tetragonal HfNiO6Pt (space group P4_2nm); r²SCAN+U (remark: may be too low, without LO-TO splitting); highest phonon frequency: 776 cm-1